CaSb2O6 (space group P-31m) (on the lattice of PbSb2O6) was studied in DFT (PBE), where its average electron effective mass equals 0.40 m0.

La2FeCoO6 (space group P-1) was studied in DFT (PBEsol) (remark: doubtful: the gap is so narrow that the bands may be inverted), where its average electron effective mass equals 0.97 m0.

ordered Ba0.5Sr0.5HfO3 (space group P4/mmm) (+2% biaxial strain in the (100) plane, other dimensions held) was studied in DFT (PBEsol), where its average electron effective mass equals 0.48 m0.

Within r2SCAN meta-GGA, Li2GeMoO6 (space group R-3) (at 8 GPa) (remark: doubtful) is found to have an average electron effective mass of 1.58 m0.

GeZrO4 (space group P-4m2) was studied in r2SCAN meta-GGA, where its average electron effective mass equals 0.30 m0.

Ge3Sc2Se3Te3 (space group C2/m) (-0.8% uniaxial strain along [001]) was studied in DFT (PBE) (remark: doubtful: the gap is so narrow that the bands may be inverted), where its average electron effective mass equals 0.59 m0.

Measurements on unstrained SnO2 (P42/mnm) find an electron mass of 0.3 m_e (density-of-states). Within PBE+D3(BJ), tetragonal rutile SnO2 (-0.8% biaxial strain in the (001) plane) is found to have an average electron effective mass of 0.17 m0.

Pb3Ti2SnO9 (space group P4mm) was studied in DFT (PBEsol), where its average electron effective mass equals 0.77 m0.

Within DFT (PBEsol), ilmenite MgSnO3 is found to have an average electron effective mass of 0.29 m0.

Within LAK, Ga2AlBAs4 (space group Cm) is found to have an average electron effective mass of 0.29 m0.

Within DFT (PBE), a sheet of InSbSe3 is found to have an average electron effective mass of 0.15 m0.

Within DFT (PBEsol), ordered CdS0.2Se0.8 (space group R3m) (+2% biaxial strain in the (001) plane) is found to have an average electron effective mass of 0.05 m0.

GaAlWO6 (space group P-42_1m) was studied in DFT-LDA, where its average electron effective mass equals 0.70 m0.

Within r²SCAN+D3(BJ), Hg3SO6 (space group P3_121) (+2.4% biaxial strain in the (0001) plane) is found to have an average electron effective mass of 0.29 m0.

Ba2ScNbO6 (space group Pmm2) (+2.4% biaxial strain in the (010) plane) was studied in DFT (PBEsol) (remark: doubtful), where its average electron effective mass equals 1.08 m0.

SrSc2TiO6 (space group P4/mmm) was studied in DFT (PBEsol) (remark: doubtful: the gap is so narrow that the bands may be inverted), where its average electron effective mass equals 1.05 m0.

Within WC, K2CuSb (space group Cmcm) is found to have an average electron effective mass of 0.42 m0.

ordered Sc0.25Al0.75N (space group P3m1) was studied in WC, where its average electron effective mass equals 0.93 m0.

Within PBE+D3(BJ), BiPF10 (space group P-1) (+1% biaxial strain in the (010) plane) is found to have an average electron effective mass of 1.82 m0.

Within vdW-DF-cx, CsAgMoS4 (space group F-43m) is found to have an average electron effective mass of 1.43 m0.

ordered YSc2.5In0.5N4 (space group C222) was studied in SCAN, where its average electron effective mass equals 0.30 m0.

Within DFT (PBEsol), CaMg2Bi2 (space group P-3m1) (-1.5% uniaxial strain along [0001]) (remark: doubtful) is found to have an average electron effective mass of 0.28 m0.

Within DFT (PBEsol), BaPbTi2O6 (space group Pmm2) (+1% uniaxial strain along [001]) (remark: doubtful) is found to have an average electron effective mass of 0.69 m0.

Sc2Al5BN8 (space group P3m1) was studied in DFT (PBE) (remark: doubtful), where its average electron effective mass equals 1.08 m0.